First-principles data

crystal, symmetry, case, functional, volume [Å³ per atom]
orthorhombic BaSrHfTiO6, No. 47, -1% biaxial strain in the (100) plane, DFT-PBEsol, 12.9